Simulation summary

[DFT-r2SCAN] PtAu4Ag in Cmc21: cell volume per atom = 17 Å³/atom
[MACE-MPA-0 (machine-learned potential)] CdZnTe₂ in P3m1: cell volume per atom = 33 Å³/atom
[DFT-r2SCAN] Na₂CdSiSe₄ in I-42m: cell volume per atom = 24 Å³/atom
[DFT-r2SCAN] YSeO₃F in P2₁/c: cell volume per atom = 13 Å³/atom